Within GFN1-xTB (tight binding), LiCuAg2Cl4 (space group I-42m) is found to have an elastic Debye temperature of 155.2 K.
Within r²SCAN+SOC, the (001) surface of CrB-type SrGe (10.3 Å slab) is found to have a surface energy of 0.6 J/m2.